Simulation summary

FeWSn2 (space group P21) (+2.4% biaxial strain in the (010) plane, other dimensions held) was studied in PBE, where its near-Fermi-level density of states (DOS, window half-width ≈ 0.2 eV) equals 0.777 states/eV per atom, its spin polarization near E_F equals -40.75 %, its highest spin magnetic moment among all atomic sites equals 2.296 Bohr magnetons and its average in-plane normal stress (+ tensile, − compressive) equals 5.203 GPa.
SnPbSi (space group Cm) (keeping the SnGeSi lattice) was studied in LDA, where its near-Fermi-level density of states (DOS, window half-width ≈ 0.2 eV) equals 0.037 states/eV per atom.
HfWZr2Si4 (space group Pm) was studied in LAK, where its near-Fermi-level density of states (DOS, window half-width ≈ 0.2 eV) equals 0.428 states/eV per atom.
Ta₂MnFe (space group P4/mmm) was studied in vdW-DF-C09, where its near-Fermi-level density of states (DOS, window half-width ≈ 0.2 eV) equals 0.660 states/eV per atom, its mean Fermi velocity ⟨v_F⟩ equals 3.697 10⁵ m/s, its spin polarization near E_F equals 57.58 % and its highest spin magnetic moment among all atomic sites equals 0.920 Bohr magnetons.
TlInSb₂ (space group P4/mmm) was studied in LDA, where its near-Fermi-level density of states (DOS, window half-width ≈ 0.2 eV) equals 0.479 states/eV per atom and its mean Fermi velocity ⟨v_F⟩ equals 8.525 10⁵ m/s.
Within rSCAN, platinum dioxide (PtO₂) (space group Fm-3m) is found to have a near-Fermi-level density of states (DOS, window half-width ≈ 0.2 eV) of 0.523 states/eV per atom and a mean Fermi velocity ⟨v_F⟩ of 5.010 10⁵ m/s.
Within r2SCAN, FeCoPtNi (space group Pmm2) is found to have a near-Fermi-level density of states (DOS, window half-width ≈ 0.2 eV) of 0.819 states/eV per atom, a mean Fermi velocity ⟨v_F⟩ of 3.198 10⁵ m/s, a spin polarization near E_F of -63.95 % and a highest spin magnetic moment among all atomic sites of 3.030 Bohr magnetons.
Within LDA, MnCoPt₃Ni₃ (space group P-4m2) (under biaxial strain of -1.5% in the (001) plane) is found to have a near-Fermi-level density of states (DOS, window half-width ≈ 0.2 eV) of 1.420 states/eV per atom, a spin polarization near E_F of 43.71 %, a highest spin magnetic moment among all atomic sites of 2.760 Bohr magnetons, a strain-induced change in total energy of 5.849 meV atom⁻¹ and an average in-plane normal stress (+ tensile, − compressive) of -5.395 GPa.
ordered Hf₀.₆Ti₀.₄N (space group R-3m) was studied in PBE, where its near-Fermi-level density of states (DOS, window half-width ≈ 0.2 eV) equals 0.398 states/eV per atom.
Within PBEsol, Cu2NiPbS4 (space group I-4) (-0.8% uniaxial strain along [001]) is found to have a near-Fermi-level density of states (DOS, window half-width ≈ 0.2 eV) of 0.661 states/eV per atom.
Within LDA, L11 PtCu (space group R-3m) (at 12 GPa) is found to have a near-Fermi-level density of states (DOS, window half-width ≈ 0.2 eV) of 0.396 states/eV per atom, a mean Fermi velocity ⟨v_F⟩ of 7.821 10⁵ m/s, a direction-averaged ω_p of 7.367 eV, an in-plane Drude plasma frequency of 8.242 eV, a Drude plasma energy ħω_p along the c axis of 5.195 eV and a ρ × λ (directional average) of 7.747 10⁻¹⁶ Ω m².
ordered MnS₀.₅Te₀.₅ (space group R3m) (+0.75% [0001]/[11-20] shear strain) was studied in PBE, where its near-Fermi-level density of states (DOS, window half-width ≈ 0.2 eV) equals 0.533 states/eV per atom, its mean Fermi velocity ⟨v_F⟩ equals 1.783 10⁵ m/s, its spin polarization near E_F equals -48.75 %, its highest spin magnetic moment among all atomic sites equals 4.346 Bohr magnetons, its strain-induced change in total energy equals 0.052 meV atom⁻¹ and its shear stress equals 0.082 GPa.